First-principles data

WC gives Zn4CdS4Te (#160) (-2% biaxial strain in the (0001) plane) (remark: doubtful: the gap is so narrow that the bands may be crossed or inverted) a calculated minimum direct band gap of 0.049 eV.
PBE+D3(BJ) predicts that AgInF2Cl2 (#99) (at 2 GPa) has an electronic density of states near the Fermi level (within about 0.2 eV) of 0.199 states/eV per atom.
PBEsol predicts that TiO2 (titanium oxide) (#62) (-4.5% biaxial strain in the (001) plane, other dimensions held) (remark: without LO-TO splitting) has an ω_max(Γ) of 977 cm⁻¹. Measurements on unstrained TiO2 (rutile, P42/mnm) find a highest zone-centre phonon of 826 cm⁻¹ (single crystal, B2g mode).
PBE predicts that NbMoTe4 (niobium molybdenum telluride) (#187) (+3.6% biaxial strain in the (0001) plane) has a calculated band gap of 0.00 eV.